Simulation summary

Ge (Ia-3), at a pressure of 8 GPa; DFT-LDA (remark: doubtful: it includes the strain energy of another functional's geometry); enthalpy relative to the diamond structure: 24.33 meV/atom